{"compound": "A15 Mo3Si(211) surface", "space_group": "#223", "method": "r2SCAN", "surface formation energy [J m-2]": 2.8}
{"compound": "Ga3Cu2Hf2(041) surface", "space_group": "#63", "method": "r2SCAN", "surface formation energy [J m-2]": 1.8}
{"compound": "Ta2VB4", "space_group": "Immm", "system": "(001) surface", "method": "r2SCAN", "surface formation energy [J m-2]": 3.8}
{"compound": "HgNa2SiTe4(110) surface", "space_group": "#82", "method": "r2SCAN+rVV10", "surface formation energy [J m-2]": 0.3}
{"compound": "Ta3AsTe3(21-30) surface", "space_group": "#176", "method": "r2SCAN+rVV10", "surface formation energy [J m-2]": 1.1}
{"compound": "Pb2CdTeO6", "space_group": "P21/c", "system": "(101) surface", "method": "r2SCAN+rVV10", "remark": "perhaps lowered by a distortion", "surface formation energy [J m-2]": 1.2}
{"compound": "nevskite (BiSe)", "space_group": "#164", "system": "(0001) surface", "method": "r2SCAN+D4", "surface formation energy [J m-2]": 0.1}
{"compound": "arsenopyrite-type FeAsTe(11-1) surface", "system": "spin polarization neglected", "method": "r2SCAN+rVV10", "surface formation energy [J m-2]": 1.4}
{"compound": "InMg2AgSe4(111) surface", "space_group": "#8", "method": "r2SCAN+rVV10", "surface formation energy [J m-2]": 0.6}
{"compound": "ZrCu2Te3(60-1) surface", "space_group": "#12", "method": "r2SCAN", "surface formation energy [J m-2]": 0.2}
{"compound": "Bi3SmO4Cl4(110) surface", "space_group": "#99", "method": "r2SCAN", "surface formation energy [J m-2]": 0.7}
{"compound": "MgS2O7(001) surface", "space_group": "#19", "method": "r2SCAN", "surface formation energy [J m-2]": 0.3}
{"compound": "Sr2Pt3", "space_group": "R-3m", "system": "(0001) surface", "method": "r2SCAN", "surface formation energy [J m-2]": 0.5}
{"compound": "AuSrAs(10-12) surface", "space_group": "#194", "method": "r2SCAN", "surface formation energy [J m-2]": 0.7}
{"compound": "BaIBr(010) surface", "space_group": "#62", "method": "r2SCAN+rVV10", "surface formation energy [J m-2]": 0.4}
{"compound": "Cu3Pd2Ca(11-21) surface", "space_group": "#191", "method": "r2SCAN", "surface formation energy [J m-2]": 1.4}